Relaxed structures from a DFT study of interstitial Fe near the interface of Si4O5N2 on Si(001)

They can include metastable forms and reference structures, such as a clean host or a free molecule. Learned potentials proposed many of the starting structures, and made any amorphous part.

A periodic cell (FeH12N44O108Si308, charge +1, net moment 3 μB), relaxed in HSE06:
473
Lattice="11.5491 11.5491 0 -11.5491 11.5491 0 -0.5436 -0.5228 28.8671" pbc="T T T"
O -0.66 7.25 0.062
Fe 1.205 6.253 0.151
O -0.635 18.831 0.16
O -8.247 11.321 0.349
O 0.407 11.332 0.333
O -11.156 11.354 0.328
O 3.309 11.299 0.361
Si -1.236 11.41 0.509
Si 10.3 11.409 0.521
Si 2.198 3.508 0.645
Si -2.258 3.809 0.582
O 5.176 6.032 0.642
Si -6.605 11.242 0.634
Si 4.953 11.253 0.641
Si -2.244 15.376 0.572
O 5.158 17.581 0.615
Si -6.974 7.539 0.677
Si 4.704 7.566 0.728
Si 2.201 15.128 0.665
Si -6.364 14.826 0.83
Si 5.189 14.85 0.828
Si -2.098 7.43 0.98
Si -2.074 18.992 1.002
Si 2.277 19.134 1.04
Si -9.704 11.339 1.14
Si 1.855 11.378 1.147
Si 2.465 7.671 1.305
O 5.777 8.116 1.808
Si -1.977 13.33 1.822
Si 9.56 13.322 1.838
O -5.988 8.073 1.858
Si -1.979 9.563 1.958
Si 9.569 9.57 1.98
Si 1.804 17.078 2.048
Si -6.06 13.002 2.14
Si 5.487 13.021 2.137
Si -6.05 16.761 2.065
Si 5.472 16.791 2.056
Si 1.816 5.44 2.208
Si -2.161 5.505 2.226
Si 1.849 13.4 2.248
Si -2.156 17.058 2.228
Si -6.008 9.662 2.301
Si 5.603 9.688 2.307
Si -9.71 13.364 2.255
Si 1.825 20.967 2.402
Si 1.83 9.522 2.504
Si -3.958 13.267 3.268
Si 7.582 13.271 3.279
Si -0.196 1.857 3.432
Si -4.149 5.605 3.429
Si -3.92 9.644 3.393
Si 7.658 9.673 3.435
Si -0.188 13.406 3.422
Si -4.132 17.147 3.438
Si -0.14 17.104 3.441
Si -0.178 5.533 3.507
Si 3.656 17.113 3.526
Si -0.2 20.998 3.534
Si 3.723 5.566 3.572
Si -0.228 9.45 3.556
Si -7.84 13.278 3.642
Si 3.71 13.277 3.643
Si -7.85 9.568 3.755
Si 3.757 9.578 3.776
Si -4.041 7.609 4.716
Si 7.515 7.612 4.721
Si 7.504 15.198 4.748
Si 11.374 11.444 4.799
Si -3.954 11.48 4.821
Si -0.187 11.454 4.804
Si -4.039 15.191 4.75
Si -0.185 19.041 4.827
Si -0.186 3.673 4.912
Si -0.192 7.495 4.851
Si 3.72 7.529 4.917
Si 7.604 11.502 4.852
Si -0.165 15.249 4.872
Si 3.707 15.237 4.93
Si 3.706 19.065 4.889
Si -7.832 15.223 4.952
Si -7.899 11.451 5.063
Si 3.68 11.461 5.079
Si -2.147 3.688 6.199
Si -2.144 7.532 6.16
Si 1.745 7.534 6.209
Si -5.901 7.557 6.194
Si 5.666 7.559 6.212
Si -5.88 11.425 6.225
Si -2.07 11.448 6.208
Si 9.496 11.451 6.216
Si -5.885 15.214 6.239
Si -2.125 15.246 6.177
Si 1.753 15.23 6.245
Si 5.651 15.225 6.228
Si -2.13 19.079 6.152
Si 1.743 19.081 6.198
Si 1.753 3.68 6.258
Si -9.872 11.436 6.265
Si 1.685 11.43 6.255
Si 5.684 11.44 6.254
Si -2.101 9.483 7.523
Si 1.718 9.479 7.546
Si 9.454 9.479 7.521
Si 1.717 21.023 7.543
Si 1.732 1.777 7.628
Si -5.893 5.629 7.562
Si -2.127 5.627 7.559
Si 1.754 5.627 7.595
Si -5.924 9.484 7.558
Si 5.632 9.489 7.571
Si -5.91 13.308 7.607
Si -2.09 13.343 7.586
Si 1.733 13.326 7.616
Si 5.64 13.328 7.616
Si 9.459 13.337 7.604
Si -5.889 17.174 7.569
Si -2.121 17.176 7.552
Si 1.753 17.176 7.586
Si -0.189 5.634 8.936
Si 3.708 5.633 8.926
Si -7.892 9.497 8.874
Si -4.006 9.493 8.918
Si -0.185 9.489 8.909
Si 3.658 9.499 8.879
Si 7.552 9.493 8.924
Si -7.859 13.299 8.929
Si 3.685 13.304 8.928
Si -0.186 17.182 8.932
Si 3.705 17.183 8.921
Si -0.182 21.037 8.91
Si -0.175 1.782 8.975
Si -4.012 5.632 8.961
Si -4.004 13.307 8.957
Si -0.176 13.327 8.963
Si 7.542 13.309 8.969
Si -4.004 17.179 8.96
Si -0.168 -0.161 10.32
Si -4.02 3.686 10.288
Si -0.165 3.7 10.304
Si -7.884 7.599 10.256
Si -4.014 7.586 10.286
Si -0.168 7.592 10.276
Si 3.667 7.599 10.259
Si 7.54 7.583 10.288
Si -7.883 11.38 10.29
Si -4.018 11.389 10.33
Si -0.168 11.39 10.317
Si 3.666 11.384 10.29
Si 7.53 11.388 10.336
Si -7.856 15.225 10.266
Si -4.02 15.232 10.283
Si -0.166 15.246 10.296
Si 3.69 15.228 10.264
Si -0.167 19.138 10.275
Si -2.103 3.649 11.622
Si 1.78 3.662 11.639
Si -2.081 7.612 11.629
Si -5.963 7.665 11.61
Si 5.589 7.664 11.611
Si -5.944 15.235 11.63
Si -2.103 15.195 11.617
Si 1.777 15.211 11.636
Si 5.602 15.235 11.631
Si -2.079 19.159 11.631
Si 1.752 7.564 11.654
Si -9.78 11.379 11.69
Si -5.979 11.39 11.666
Si -2.086 11.396 11.687
Si 1.769 11.381 11.689
Si 5.569 11.389 11.669
Si 9.463 11.396 11.69
Si 1.753 19.112 11.653
Si -2.06 5.62 12.838
Si -6.008 5.697 12.841
Si 5.543 5.697 12.841
Si -2.059 17.165 12.837
Si 1.763 5.592 12.96
Si -5.98 13.311 13.017
Si 5.567 13.31 13.018
Si 1.76 17.141 12.959
Si -2.1 1.765 13.057
Si -9.743 9.463 13.079
Si -5.93 9.526 13.112
Si -2.097 9.497 13.076
Si 1.807 9.464 13.079
Si 5.619 9.524 13.114
Si 9.452 9.496 13.078
Si -9.798 13.307 13.058
Si -2.099 13.314 13.054
Si 1.751 13.308 13.057
Si -4.029 5.777 14.028
Si -4.027 17.327 14.028
Si -0.206 5.442 14.243
Si -0.207 16.991 14.244
Si 3.701 5.677 14.3
Si 3.699 17.224 14.3
Si -0.179 1.712 14.437
Si -0.148 9.422 14.396
Si -4.063 13.279 14.376
Si -0.179 13.263 14.436
Si 7.484 13.276 14.377
Si -7.872 13.365 14.431
Si 3.676 13.364 14.433
Si -0.148 20.969 14.397
Si -7.834 9.461 14.523
Si 3.715 9.46 14.525
Si -3.991 9.629 14.512
Si 7.558 9.627 14.514
Si -4.222 3.864 15.272
Si -4.219 15.415 15.274
Si -0.12 7.365 15.522
Si -0.122 18.913 15.526
Si -4.018 7.546 15.573
Si 7.533 7.543 15.577
Si 3.608 3.813 15.734
Si 3.606 15.361 15.737
Si -0.267 3.619 15.826
Si -11.735 11.315 15.802
Si -0.185 11.319 15.801
Si -7.817 11.453 15.809
Si 3.732 11.452 15.811
Si -0.266 15.169 15.827
Si -7.811 7.47 15.861
Si 3.743 7.47 15.864
Si -3.931 11.541 16.052
Si 7.616 11.539 16.053
Si -2.488 3.861 16.737
Si -2.486 15.412 16.741
Si -2.065 7.079 16.758
Si -5.93 15.997 16.782
Si 5.619 15.996 16.782
Si -2.064 18.627 16.767
Si -5.767 6.797 16.93
Si 5.786 6.796 16.938
Si 1.694 6.875 16.914
Si 1.692 18.424 16.917
Si -9.805 11.742 17.011
Si 1.744 11.743 17.012
H -9.825 13.241 17.004
H 1.726 13.243 17.006
Si 1.7 4.374 17.05
Si 1.7 15.923 17.055
Si -5.977 11.515 17.305
Si 5.57 11.514 17.309
N -2.265 5.429 17.402
N -2.261 16.976 17.412
Si -1.872 11.516 17.464
Si 9.674 11.508 17.465
O -3.258 2.758 17.76
O -3.258 14.306 17.758
O 1.387 7.833 18.22
O -6.197 10.121 18.202
O 5.352 10.121 18.208
O 1.388 19.383 18.222
O -5.516 15.5 18.325
O 6.034 15.5 18.326
N -1.792 7.636 18.396
O -2.078 10.234 18.438
O 9.46 10.233 18.443
N -5.908 12.898 18.42
N 5.637 12.899 18.422
N -1.795 19.185 18.404
O -1.312 1.11 18.524
O 1.979 3.715 18.537
O -5.267 6.981 18.487
O 6.292 6.976 18.493
O -1.312 12.665 18.527
O 1.976 15.264 18.541
Si -4.656 14.15 18.591
Si 6.892 14.148 18.591
Si -1.86 6.014 18.933
Si -1.858 17.563 18.946
Si -9.709 11.502 19.346
Si 1.839 11.504 19.348
O -0.432 5.451 19.449
Si -2.166 8.943 19.402
Si -2.172 20.49 19.41
Si -7.129 9.949 19.544
O -0.429 17.005 19.463
O -8.135 8.675 19.563
O 3.413 8.673 19.565
Si 4.42 9.948 19.55
N -7.996 11.454 19.604
N 3.552 11.452 19.608
Si 1.808 8.374 19.675
Si 1.808 19.924 19.678
Si -7.016 12.876 19.782
Si 4.529 12.876 19.785
N 1.04 1.492 19.935
Si -4.418 7.077 19.864
N 1.039 13.042 19.939
Si -4.415 18.618 19.877
Si -0.684 1.318 20.023
Si 1.916 3.042 20.013
N -3.752 8.677 19.998
N 7.794 8.671 20.013
N -10.363 9.993 20.037
N 1.185 9.992 20.036
Si -0.685 12.869 20.028
Si 1.914 14.595 20.02
N -3.076 5.937 20.112
O -4.152 13.869 20.093
O 7.395 13.86 20.093
N -3.07 17.484 20.126
N -8.075 14.075 20.563
N 3.472 14.076 20.567
O 1.345 7.105 20.668
O -1.177 9.029 20.738
O 1.351 18.659 20.674
O -1.178 20.582 20.742
Si 0.437 5.705 20.797
O -6.141 9.716 20.8
O 5.403 9.711 20.809
O 7.547 11.245 20.823
O -3.997 11.254 20.811
Si 0.438 17.262 20.814
O -1.412 2.488 20.887
H 6.134 6.844 20.924
H -5.411 6.856 20.919
O -0.938 11.539 20.899
O 10.615 11.543 20.904
O -1.406 14.034 20.901
O 1.313 4.299 20.955
O 1.316 15.853 20.962
Si 7.004 9.742 21.07
Si -4.54 9.752 21.052
Si -0.1 10.191 21.161
Si -4.51 12.743 21.223
Si 7.032 12.734 21.223
Si -0.099 21.741 21.165
N -6.189 12.717 21.33
N 5.355 12.715 21.333
Si -2.552 5.646 21.71
Si -2.541 17.201 21.73
N -0.815 5.868 22.009
N -0.806 17.435 22.03
H -8.653 12.069 22.08
H 2.89 12.072 22.082
Si -7.676 13.161 22.06
Si 3.869 13.162 22.065
Si -2.311 2.666 22.244
O -2.921 4.156 22.211
O -2.913 15.707 22.216
Si -2.302 14.219 22.261
O -3.569 13.214 22.447
O 7.974 13.213 22.445
O -3.475 6.675 22.564
O -4.246 9.264 22.583
O 7.294 9.258 22.602
O -3.47 18.234 22.566
O -11.008 10.361 22.659
O 0.539 10.366 22.656
Si -4.349 7.817 23.293
Si 7.209 7.81 23.318
O -5.935 7.437 23.36
O 5.622 7.423 23.379
O -1.401 2.43 23.552
O -7.599 13.588 23.635
O 3.948 13.587 23.64
O -1.398 13.988 23.572
H 1.156 4.672 23.75
Si -0.613 6.179 23.685
H 1.262 16.306 23.718
Si -0.601 17.718 23.719
O -0.755 7.77 23.999
Si -10.548 10.882 24.148
Si 1.004 10.893 24.142
O -0.763 19.298 24.086
H -4.552 4.394 24.277
N 0.816 5.446 24.305
O -8.336 8.097 24.341
N 0.844 17.01 24.309
O 3.214 8.069 24.353
O -9.05 11.493 24.363
O 2.505 11.487 24.363
H -4.48 15.928 24.351
O -1.911 5.567 24.46
O -1.916 17.092 24.455
O 0.036 0.54 24.61
O 0.039 12.093 24.611
Si -6.86 7.515 24.684
Si 4.699 7.505 24.702
Si -1.089 1.64 24.917
N -3.745 7.755 24.899
Si -7.97 12.588 24.901
Si 3.577 12.589 24.909
Si -1.068 13.211 24.943
N -3.74 19.299 24.924
N -4.485 4.948 25.118
N 0.868 9.482 25.11
N 0.872 21.034 25.125
N -4.443 16.504 25.179
Si -3.225 6.089 25.255
Si -0.662 8.767 25.276
Si -3.173 17.645 25.315
O 4.598 6.024 25.393
O -1.781 9.912 25.416
O -6.649 11.811 25.425
O 4.897 11.806 25.427
O 4.58 17.576 25.359
Si -0.647 20.302 25.356
Si -9.365 8.495 25.549
Si 2.179 8.495 25.542
O 9.777 9.902 25.468
O -2.339 12.464 25.618
O 9.198 12.453 25.609
N -6.189 8.614 25.829
N 5.357 8.613 25.842
Si 1.345 5.536 25.933
O -0.579 2.773 25.954
Si -4.51 8.831 26.029
Si 7.04 8.828 26.046
N -4.286 10.55 26.042
N 7.257 10.548 26.045
O -0.536 14.312 25.987
Si 1.338 17.091 25.96
Si -5.845 5.135 26.143
O -8.511 13.514 26.116
O 3.03 13.5 26.128
O 1.764 7.065 26.206
Si -5.81 16.698 26.18
O 1.804 18.616 26.215
Si -2.654 11.011 26.25
Si 8.887 11.005 26.267
O 2.456 4.466 26.404
O 2.467 16.013 26.389
O -0.715 7.869 26.621
O -8.605 9.362 26.669
O 2.932 9.351 26.67
Si -5.636 11.463 26.659
Si 5.909 11.459 26.662
O -0.653 19.459 26.729
N -6.453 15.229 26.806
N 5.089 15.215 26.787
N -2.75 6.112 26.89
N -2.679 17.718 26.938
N 0.003 5.227 27.047
Si -8.14 14.834 27.006
Si 3.393 14.834 27.01
N -0.006 16.796 27.003
Si -7.111 9.095 27.185
Si 4.43 9.093 27.19
Si -0.417 3.54 27.341
Si -1.183 6.494 27.301
O -5.086 12.844 27.306
O 6.454 12.839 27.313
Si -0.402 15.157 27.349
O -5.286 6.014 27.402
O -5.251 17.578 27.436
Si -1.089 18.057 27.424
O -4.099 8.356 27.536
O 7.439 8.378 27.56
O -2.302 10.982 27.838
Si -3.959 6.773 27.923
N -6.464 10.534 27.888
N 5.078 10.529 27.892
O 9.219 11.019 27.859
Si -5.479 14.297 27.937
Si 6.067 14.301 27.928
Si -3.915 18.346 27.948
O 0.713 2.77 28.186
O -7.174 7.897 28.248
O 4.328 7.883 28.246
O 0.709 14.397 28.229
O -1.651 3.583 28.344
O -1.681 15.129 28.302
O -4.11 3.414 28.477
O -4.131 14.97 28.512
H 1.217 18.843 28.549
H 1.376 7.285 28.691
N -8.364 14.537 28.723
N 3.187 14.547 28.729

A periodic cell (FeH12N44O108Si308, net moment 2 μB), relaxed in HSE06:
473
Lattice="11.5491 11.5491 0 -11.5491 11.5491 0 -0.5436 -0.5228 28.8671" pbc="T T T"
O -0.597 7.179 0.116
Fe 1.303 5.867 0.195
O -0.632 18.822 0.164
O -8.25 11.338 0.347
O -11.163 11.359 0.33
O 0.4 11.376 0.326
Si 2.083 3.602 0.397
O 3.303 11.33 0.36
Si -1.24 11.423 0.531
Si 10.297 11.423 0.514
Si -2.214 3.795 0.586
O 5.144 6.038 0.642
Si -6.612 11.254 0.633
Si 4.943 11.255 0.648
Si -2.247 15.372 0.578
O 5.146 17.588 0.624
Si -6.979 7.548 0.686
Si 4.641 7.565 0.749
Si 2.214 15.144 0.671
Si -6.42 14.828 0.792
Si 5.207 14.859 0.84
Si -2.042 7.415 0.995
Si -2.073 18.989 1.006
Si 2.272 19.172 1.05
Si -9.709 11.415 1.142
Si 1.846 11.4 1.149
Si 2.411 7.595 1.364
O 5.737 8.114 1.814
Si -1.983 13.337 1.84
O -5.993 8.081 1.867
Si 9.559 13.323 1.852
Si -1.969 9.56 1.964
Si 9.561 9.576 1.971
Si 1.802 17.103 2.044
Si -6.076 13.021 2.128
Si 5.487 13.024 2.142
Si -6.097 16.75 2.055
Si 5.472 16.803 2.066
Si 1.824 1.955 2.16
Si -2.147 5.5 2.244
Si -2.171 17.059 2.234
Si -6.015 9.674 2.303
Si 5.578 9.684 2.311
Si 1.848 13.42 2.252
Si 1.784 5.614 2.387
Si 1.802 9.512 2.444
Si 1.823 21.022 2.398
Si -3.976 13.282 3.267
Si 7.579 13.274 3.284
Si -0.174 1.891 3.412
Si -4.144 5.611 3.429
Si -3.922 9.649 3.387
Si 7.644 9.671 3.425
Si -0.188 13.424 3.43
Si -4.164 17.147 3.426
Si -0.146 17.117 3.438
Si 3.65 17.121 3.529
Si -0.204 21.022 3.528
Si -0.216 5.605 3.598
Si 3.721 5.554 3.616
Si -0.224 9.47 3.561
Si -7.882 13.307 3.598
Si 3.707 13.28 3.646
Si -7.857 9.583 3.757
Si 3.717 9.56 3.753
Si -4.045 7.62 4.718
Si 7.501 7.613 4.716
Si -3.963 11.489 4.814
Si -0.19 11.469 4.807
Si 7.596 11.5 4.848
Si 11.374 11.474 4.786
Si -4.048 15.2 4.752
Si 7.503 15.205 4.751
Si -0.192 19.059 4.82
Si -0.188 3.691 4.92
Si -0.226 7.549 4.906
Si 3.725 7.523 4.923
Si 3.704 15.241 4.931
Si -0.168 15.266 4.875
Si 3.698 19.077 4.888
Si -7.917 11.484 5.037
Si -7.817 15.208 4.967
Si 3.665 11.448 5.062
Si -2.14 19.089 6.144
Si -2.148 3.695 6.205
Si 1.745 7.545 6.215
Si -5.908 7.566 6.192
Si -2.172 7.571 6.195
Si 5.662 7.58 6.223
Si -5.896 11.443 6.209
Si 5.67 11.438 6.243
Si -2.08 11.463 6.206
Si 9.494 11.465 6.206
Si 1.75 15.239 6.247
Si 5.648 15.232 6.228
Si -2.132 15.259 6.175
Si 1.735 19.091 6.194
Si 1.757 3.685 6.259
Si -9.877 11.448 6.258
Si 1.681 11.438 6.256
Si -5.881 15.209 6.255
Si -5.934 9.5 7.548
Si -2.122 9.514 7.545
Si 9.451 9.491 7.512
Si -2.127 17.188 7.549
Si 1.712 21.035 7.537
Si 1.727 1.784 7.629
Si -5.897 5.638 7.56
Si -2.133 5.641 7.561
Si 1.751 5.633 7.595
Si 1.716 9.488 7.551
Si 5.634 9.501 7.581
Si -5.906 13.307 7.617
Si 1.73 13.333 7.617
Si 5.631 13.329 7.608
Si 9.449 13.344 7.606
Si -2.095 13.355 7.586
Si -5.894 17.182 7.566
Si 1.748 17.186 7.584
Si -0.193 5.641 8.935
Si 3.705 5.639 8.925
Si -7.898 9.506 8.869
Si -4.026 9.515 8.928
Si -0.19 9.5 8.912
Si 3.656 9.508 8.882
Si 7.554 9.506 8.925
Si -7.863 13.304 8.929
Si 3.682 13.31 8.927
Si -0.192 17.188 8.929
Si 3.701 17.19 8.919
Si -0.188 21.044 8.904
Si -0.181 1.787 8.974
Si -4.018 5.64 8.962
Si -4.004 13.31 8.965
Si -0.18 13.333 8.962
Si 7.532 13.312 8.966
Si -4.01 17.187 8.958
Si -0.173 -0.156 10.319
Si -4.028 3.691 10.286
Si -0.171 3.706 10.302
Si -7.886 7.606 10.251
Si -4.021 7.596 10.284
Si -0.173 7.598 10.275
Si 3.663 7.605 10.258
Si 7.537 7.591 10.284
Si -7.887 11.385 10.289
Si -4.026 11.4 10.345
Si -0.171 11.397 10.32
Si 3.663 11.391 10.292
Si 7.527 11.397 10.34
Si -7.859 15.231 10.264
Si -4.023 15.24 10.283
Si 3.686 15.235 10.263
Si -0.17 15.252 10.294
Si -0.171 19.145 10.27
Si -2.109 3.653 11.619
Si 1.776 3.666 11.636
Si -2.087 7.618 11.626
Si -5.968 7.67 11.609
Si 5.586 7.67 11.608
Si -5.947 15.24 11.631
Si -2.106 15.2 11.616
Si 1.774 15.215 11.635
Si 5.597 15.24 11.631
Si 1.75 19.116 11.647
Si -2.083 19.163 11.627
Si 1.748 7.568 11.654
Si -9.784 11.383 11.688
Si -5.987 11.398 11.673
Si -2.088 11.4 11.691
Si 1.766 11.387 11.691
Si 5.566 11.394 11.671
Si 9.461 11.402 11.691
Si -2.065 5.625 12.835
Si -6.012 5.703 12.841
Si 5.541 5.703 12.839
Si -2.061 17.171 12.836
Si 1.76 5.596 12.959
Si -5.985 13.318 13.02
Si 5.563 13.315 13.018
Si 1.758 17.146 12.956
Si -2.102 1.771 13.056
Si 1.748 1.762 13.056
Si -9.744 9.463 13.073
Si -5.933 9.529 13.113
Si -2.098 9.499 13.077
Si 1.803 9.468 13.08
Si 5.615 9.527 13.114
Si 9.449 9.498 13.075
Si -2.102 13.319 13.055
Si 1.748 13.313 13.058
Si -4.032 5.782 14.027
Si -4.03 17.331 14.027
Si -0.211 5.445 14.24
Si -0.208 16.995 14.242
Si 3.7 5.68 14.3
Si 3.695 17.228 14.3
Si -0.181 1.714 14.435
Si -0.151 9.424 14.398
Si -4.065 13.281 14.377
Si -0.182 13.266 14.437
Si 7.481 13.281 14.375
Si -7.876 13.368 14.433
Si 3.673 13.368 14.434
Si -0.149 20.965 14.388
Si -7.838 9.46 14.521
Si 3.711 9.46 14.525
Si -3.992 9.629 14.511
Si 7.555 9.627 14.512
Si -4.223 3.868 15.272
Si -4.22 15.419 15.272
Si -0.123 7.366 15.523
Si -0.123 18.914 15.527
Si -4.018 7.547 15.577
Si 7.532 7.545 15.58
Si 3.607 3.816 15.735
Si 3.602 15.365 15.735
Si -0.27 3.62 15.823
Si -11.735 11.309 15.789
Si -0.189 11.321 15.804
Si -7.821 11.451 15.806
Si 3.727 11.452 15.809
Si -0.265 15.172 15.825
Si -7.811 7.473 15.864
Si 3.742 7.472 15.866
Si -3.93 11.539 16.049
Si 7.611 11.539 16.047
Si -2.49 3.862 16.738
Si -2.483 15.416 16.735
Si -2.065 7.079 16.763
Si -5.928 15.996 16.783
Si 5.615 16 16.778
Si -2.064 18.628 16.768
Si -5.766 6.799 16.934
Si 5.786 6.795 16.941
Si 1.692 6.877 16.913
Si 1.691 18.428 16.92
Si 1.698 4.377 17.046
Si -9.81 11.735 17.007
Si 1.741 11.742 17.014
H -9.831 13.235 17.003
H 1.723 13.242 17.012
Si 1.698 15.925 17.056
Si -5.976 11.508 17.296
Si 5.566 11.513 17.306
N -2.262 5.428 17.405
Si 9.672 11.497 17.445
N -2.26 16.977 17.413
Si -1.875 11.512 17.471
O -3.251 14.303 17.747
O -3.264 2.758 17.759
O 1.385 7.834 18.22
O -6.19 10.117 18.2
O 5.353 10.12 18.207
O 1.386 19.387 18.225
O -5.507 15.496 18.325
O 6.027 15.501 18.322
N -1.791 7.634 18.401
O -2.083 10.23 18.444
O 9.454 10.23 18.435
N -5.905 12.898 18.401
N 5.629 12.899 18.417
N -1.793 19.185 18.405
O -1.3 1.103 18.489
O 1.977 3.717 18.531
O -5.26 6.976 18.491
O 6.294 6.97 18.497
O -1.317 12.658 18.539
O 1.975 15.261 18.541
Si -4.648 14.143 18.58
Si 6.883 14.148 18.584
Si -1.854 6.011 18.938
Si -1.855 17.562 18.947
Si -9.707 11.499 19.342
Si 1.836 11.499 19.349
Si -2.166 8.938 19.409
Si -2.173 20.491 19.407
O -0.424 5.452 19.452
Si -7.123 9.947 19.542
Si 4.421 9.945 19.549
O -0.425 17.006 19.463
O -8.133 8.674 19.563
O 3.414 8.67 19.559
N 3.549 11.447 19.606
N -7.992 11.451 19.59
Si 1.809 8.372 19.675
Si 1.811 19.925 19.681
Si -7.012 12.874 19.761
Si 4.524 12.872 19.783
N 1.042 1.492 19.923
Si -4.412 7.066 19.871
N 1.039 13.039 19.94
Si -4.411 18.613 19.88
Si -0.683 1.318 19.991
Si 1.919 3.041 20.006
N -3.75 8.667 20.009
N 7.794 8.667 20.011
N -10.359 9.994 20.046
N 1.186 9.988 20.04
Si -0.684 12.863 20.038
Si 1.913 14.592 20.02
N -3.068 5.929 20.116
O -4.136 13.847 20.077
O 7.379 13.861 20.087
N -3.064 17.48 20.129
N -8.07 14.071 20.545
N 3.469 14.071 20.569
O 1.355 7.102 20.669
O -1.174 9.026 20.743
O 1.355 18.657 20.675
O -1.18 20.59 20.738
O -1.434 2.494 20.82
Si 0.444 5.704 20.802
O -6.138 9.712 20.8
O 5.403 9.704 20.808
O -3.987 11.239 20.827
O 7.542 11.242 20.809
Si 0.441 17.26 20.814
H -5.408 6.841 20.922
H 6.138 6.838 20.927
O -0.931 11.535 20.913
O 10.612 11.55 20.881
O -1.402 14.03 20.912
O 1.319 4.295 20.951
O 1.319 15.851 20.962
Si -4.538 9.738 21.067
Si 7.005 9.738 21.069
Si -0.095 10.184 21.172
Si -4.503 12.732 21.215
Si 7.023 12.729 21.213
Si -0.103 21.75 21.165
N -6.182 12.709 21.303
N 5.348 12.703 21.329
Si -2.538 5.641 21.717
Si -2.534 17.201 21.735
N -0.803 5.874 22.015
Si -7.668 13.148 22.038
N -0.799 17.432 22.032
H -8.652 12.063 22.052
H 2.882 12.064 22.082
Si 3.864 13.151 22.067
Si -2.308 2.649 22.198
O -2.901 4.146 22.206
O -2.906 15.706 22.221
Si -2.302 14.215 22.271
O -3.575 13.217 22.443
O 7.966 13.213 22.426
O -3.465 6.67 22.561
O -4.247 9.248 22.597
O 7.303 9.26 22.6
O -3.464 18.238 22.565
O 0.548 10.35 22.665
O -11.032 10.378 22.665
Si -4.335 7.799 23.312
Si 7.217 7.813 23.323
O -5.919 7.414 23.376
O 5.629 7.434 23.38
O -1.358 2.341 23.453
O -7.566 13.559 23.609
O 3.949 13.573 23.641
O -1.403 13.975 23.583
Si -0.603 6.173 23.697
H 1.278 16.304 23.72
Si -0.59 17.712 23.723
H 1.14 4.65 23.767
O -0.757 7.756 24.04
O -0.753 19.291 24.087
Si -10.542 10.88 24.155
Si 1.007 10.874 24.157
H -4.507 4.365 24.319
N 0.83 5.448 24.306
O -8.317 8.076 24.349
O -9.03 11.467 24.328
H -4.455 15.919 24.346
N 0.853 17.001 24.314
O -1.906 5.543 24.446
O 3.222 8.064 24.356
O 2.505 11.481 24.374
O -1.907 17.089 24.454
O 0.038 12.076 24.614
O 0.064 0.542 24.654
Si -6.84 7.499 24.704
Si 4.707 7.5 24.707
Si -1.107 1.623 24.87
N -3.726 7.734 24.916
Si -7.942 12.554 24.871
Si 3.582 12.58 24.918
N -3.733 19.297 24.928
Si -1.067 13.195 24.953
N -4.453 4.937 25.149
N 0.877 9.464 25.124
N 0.885 21.022 25.119
N -4.427 16.503 25.169
Si -3.187 6.071 25.286
Si -0.644 8.736 25.33
Si -3.163 17.643 25.317
O -6.941 6.016 25.387
O 4.617 6.014 25.38
O -6.627 11.772 25.402
O 4.903 11.8 25.434
Si -0.636 20.294 25.36
Si -9.352 8.485 25.549
O -1.763 9.88 25.485
O 9.784 9.888 25.473
O 9.178 12.422 25.544
Si 2.191 8.478 25.554
O -2.334 12.441 25.622
O -0.729 2.844 25.847
N -6.171 8.602 25.842
Si 1.369 5.515 25.936
N 5.36 8.599 25.856
Si -4.491 8.813 26.045
O -0.534 14.296 25.997
Si 1.347 17.082 25.967
Si 7.041 8.818 26.056
N -4.275 10.532 26.05
N 7.257 10.536 26.052
O -8.481 13.487 26.065
O 3.047 13.503 26.134
Si -5.811 5.129 26.171
O 1.793 7.044 26.215
Si -5.797 16.685 26.17
O 1.811 18.608 26.217
O 2.499 4.439 26.325
Si -2.649 10.997 26.278
Si 8.887 10.998 26.256
O 2.483 16.01 26.394
O -0.658 7.827 26.669
O -8.593 9.355 26.665
O 2.94 9.351 26.672
Si -5.628 11.449 26.657
Si 5.91 11.449 26.674
O -0.642 19.448 26.731
N -6.428 15.209 26.774
N 5.112 15.212 26.806
N -2.686 6.098 26.913
N -2.672 17.713 26.939
Si -8.117 14.808 26.954
Si 3.414 14.834 27.02
N -0.001 16.787 27.004
N 0.053 5.158 27.06
Si -7.101 9.089 27.19
Si 4.43 9.078 27.207
Si -0.393 3.454 27.285
O -5.087 12.832 27.3
O 6.456 12.828 27.327
O -5.237 6.005 27.425
Si -1.107 6.442 27.361
Si -0.398 15.149 27.357
O -5.244 17.563 27.431
Si -1.083 18.05 27.429
O -4.065 8.343 27.547
O 7.444 8.366 27.567
O 9.224 11.044 27.846
O 0.738 2.487 27.907
Si -3.901 6.762 27.94
N -6.461 10.529 27.89
N 5.079 10.519 27.901
O -2.327 11.003 27.869
Si -5.485 14.286 27.937
Si 6.098 14.298 27.944
Si -3.914 18.333 27.953
O -7.168 7.887 28.247
O 0.724 14.402 28.233
O 4.308 7.873 28.259
O -1.677 15.12 28.31
O -1.562 3.506 28.38
O -4.059 3.399 28.462
O -4.132 14.951 28.518
N -8.382 14.509 28.646
H 1.215 18.865 28.554
H 1.341 6.941 28.738
N 3.204 14.551 28.737
